Within DFT (LDA), a neutral Ir vacancy in HfIr3 (space group Pm-3m) (32-atom cell) is found to have a DOS within ~0.4 eV of EF of 0.802 states/eV per atom.

A substitutional Sb impurity at the Ge site (site 5 of 6) in Sn2Ge3 (space group Cm) (16.7% Sb) was studied in DFT-PBEsol (remark: doubtful), where its DOS within ~0.4 eV of EF equals 0.288 states/eV per atom.

Within DFT-r2SCAN, C substituting for N (next to 4 Nb and 2 Ta) in TaNbN2 (space group Imm2) (1 in 16) (remark: doubtful) is found to have a DOS within ~0.4 eV of EF of 0.149 states/eV per atom.

A neutral Co-on-Mg antisite defect (next to 4 Co and 8 Ni) in Mg2Co3Ni3C2 (space group P-4m2) (40-atom cell) was studied in DFT-r2SCAN, where its DOS within ~0.4 eV of EF equals 0.535 states/eV per atom, its spin polarization around the Fermi energy equals -28.84 %, its total spin magnetic moment of the cell equals 20.88 μB and its highest spin moment of any atom equals 2.208 μB.

A substitutional Ge impurity at the Si site in E-phase TiNiSi (1 in 8) was studied in DFT-r2SCAN, where its DOS within ~0.4 eV of EF equals 0.466 states/eV per atom.

Within DFT-PBE, a substitutional Bi impurity at the Si site in B27 titanium monosilicide (25% Bi) is found to have a DOS within ~0.4 eV of EF of 0.533 states/eV per atom.

A neutral Nb-on-Mo antisite in NbMoSe4 (space group P-6m2) (24-atom cell) was studied in PBE+D3(BJ) (remark: doubtful), where its DOS within ~0.4 eV of EF equals 0.530 states/eV per atom.

Within r²SCAN+D3(BJ), a neutral S vacancy (site 1 of 4) in W3MoS4Te4 (space group Pm) (24-atom cell) is found to have a DOS within ~0.4 eV of EF of 0.281 states/eV per atom.

A neutral Pb-site vacancy (site 1 of 2) in MgGePb2N4 (space group I-4) (32-atom cell) was studied in DFT (LDA), where its DOS within ~0.4 eV of EF equals 0.210 states/eV per atom.

Within r²SCAN+rVV10, Pd substituting for Co in CoCuSi2 (space group Pmc21) (1 in 8) is found to have a DOS within ~0.4 eV of EF of 0.288 states/eV per atom.

Ni3Sn2Sb2 (space group C2/m) (under -1% of biaxial strain in the (001) plane (on the ordered crystal's own axes)) was studied in DFT-PBE, where its DOS within ~0.4 eV of EF equals 0.449 states/eV per atom.

As substituting for S (site 2 of 3) in Zr2S3Se (space group P3m1) (1 in 12) was studied in GFN1-xTB (tight binding) (remark: doubtful: it relaxed to a cell whose proportions differ from the given one's by over 8%), where its DOS within ~0.4 eV of EF equals 0.554 states/eV per atom.

Within DFT-PBEsol, a neutral Zr vacancy in ZrTiSi2 (space group P21/m) (32-atom cell) is found to have a DOS within ~0.4 eV of EF of 0.454 states/eV per atom.

A substitutional In impurity at the Sn site (3-fold site) in Sn2CGe (space group R3m) (1 in 14) was studied in DFT-PBE, where its DOS within ~0.4 eV of EF equals 0.159 states/eV per atom.

Within DFT-PBEsol, a substitutional Sn impurity at the Si site (next to 5 Si, 1 Ta and 4 W) in TaW3Si8 (space group Cmmm) (1 in 24) is found to have a DOS within ~0.4 eV of EF of 0.238 states/eV per atom.

Within GFN1-xTB (tight binding), Bi substituting for S (site 1 of 4) in W3ZrS8 (space group P-6m2) (1 in 24) (remark: doubtful: it relaxed to a cell whose proportions differ from the given one's by over 8%) is found to have a DOS within ~0.4 eV of EF of 0.324 states/eV per atom.

A neutral Si-site vacancy (site 2 of 2) in SnSi2Ge3 (space group P3m1) (24-atom cell) was studied in WC, where its DOS within ~0.4 eV of EF equals 0.194 states/eV per atom.

WVS4 (space group P-6m2) was studied in DFT (LDA), where its DOS within ~0.4 eV of EF equals 0.406 states/eV per atom and its highest spin moment of any atom equals 0.000 μB.

Within DFT-PBEsol, HfTaTi2O8 (space group Cmm2) (remark: doubtful) is found to have a DOS within ~0.4 eV of EF of 0.339 states/eV per atom and a spin polarization around the Fermi energy of 59.16 %.

Within DFT-PBE, a neutral Nb-on-Cr antisite defect in C15 NbCr2 (24-atom cell) is found to have a DOS within ~0.4 eV of EF of 0.987 states/eV per atom.

ZrTiSe2S2 (space group Cmmm) was studied in DFT-PBE, where its DOS within ~0.4 eV of EF equals 0.214 states/eV per atom.

A substitutional Hf impurity at the Ti site in titanium trialuminide (space group C2/m) (1 in 6) was studied in DFT (LDA), where its DOS within ~0.4 eV of EF equals 0.581 states/eV per atom.

elemental lithium (space group Im-3m) was studied in DFT-PBE, where its DOS within ~0.4 eV of EF equals 0.485 states/eV per atom.

A neutral Th-site vacancy in ThSc3As4 (space group Pm-3m) (32-atom cell) was studied in DFT-r2SCAN, where its DOS within ~0.4 eV of EF equals 0.193 states/eV per atom.